Computed values

Hg4MgTe5 [I-4m2] by r²SCAN+rVV10 → crystal density 7.05 g/cm3, decomposition energy ΔEd (compound minus competing phases) 7 meV per atom, cohesive energy per atom 2.04 eV per atom
AlTi4Zn3 [Pmmm] by r2SCAN → crystal density 5.53 g/cm3, decomposition energy ΔEd (compound minus competing phases) -1 meV per atom, cohesive energy per atom 3.65 eV per atom, N(EF) 0.46 per eV per atom